Calculations on the (110) facet of Cr₃CN (#63) (5.3 Å film) with v2-sregTM yield a calculated bandgap energy of 0.0 eV.
Calculations on the (010) facet of Cd₂Cs₂SPo₂ (#12) (11.8 Å film) with DFT (r2SCAN) yield an E_vac − E_CBM of 2.9 eV.
With hybrid DFT (HSE06), we obtain for the (100) surface of CaCoNiSi2 (I-4m2) (7.7 Å film) (remark: doubtful: the cells may differ in a second way, such as a distortion that only some of them made, so their differences needn't come from the stated change) a vacuum work function of 4.2 eV.
Calculations on SnNb₂Hf (#11) with PET-OMAD-S (machine-learned potential) (remark: doubtful) yield a formation energy per atom of -0.2 eV per atom.
Calculations on Y substituting for Zr in HfZrTiPd4As4 (Pm) (1 in 4) with PET-MAD-S 1.6 (machine-learned potential) yield a ΔE_sub of -0.5 eV.
With DFT (r2SCAN), we obtain for the (101) facet of W₄Ti (#87) (8.6 Å film) an average nearest-neighbor distance ⟨d_NN⟩ of 2.605 angstrom, a film thickness (nucleus to nucleus) of 7.657 angstrom and a min. internuclear distance of 2.536 angstrom.
With DFT (LDA), we obtain for a sheet of MnNi2S6 (C2/m) (1 layer) a magnetic moment of 0.3 μ_B/atom.
With DFT (r2SCAN), we obtain for a Nb dopant on a Ta site (NbTa) (site 2 of 3) in Ta₅TiC₃ (#146) (1 in 20) an electronic DOS in a window of about ±0.4 eV centered on the Fermi energy of 0.433 states/eV per atom.
With rMS-RPBEl, we obtain for a neutral N-on-C antisite defect (NC) (next to 3 Hf and 3 Ta) in TaHf₂C₂N (#156) (54-atom cell) an electronic DOS in a window of about ±0.4 eV centered on the Fermi energy of 0.259 states/eV per atom.
With DFT-PBEsol, we obtain for a neutral Ru monovacancy (VRu) (next to 1 Al and 7 Ti) in AlRu₆Ti₅ (#71) (24-atom cell, from the pure elements) a formation energy of 3.1 eV.
With hybrid DFT (HSE06), we obtain for Au4Al3 (I4/mmm) (remark: doubtful: it includes the strain energy of another functional's geometry) a formation energy per atom of -0.4 eV per atom.
Calculations on a (101) film of HfTiSi (about 10 Å thick (on the ordered crystal's own axes), with V for the outermost Ti) with DFT (r2SCAN) (remark: doubtful) yield a magnetic moment of 0.3 μ_B/atom.
Calculations on the (010) facet of Li₂NaAsO₄ (#31) (10.4 Å film) with DFT-PBEsol yield an E_vac − E_VBM of 6.2 eV.
Calculations on Ag₃Pt (#166) with DFT (r2SCAN) yield a formation energy per atom of 0.0 eV per atom.
With EAM (force field), we obtain for the (10-10) facet of Fe₄MoTa (#164) (8.1 Å film) a surface energy σ of 2.4 J/m^2.
With rVV10+U, we obtain for a Sb dopant on a Zr site (SbZr) in ZrSiO₄ (zirconium silicate) (#141) (1 in 8) a net spin magnetic moment per cell of 0.999 μ_B and a max. atomic spin moment m_s of 0.315 μ_B.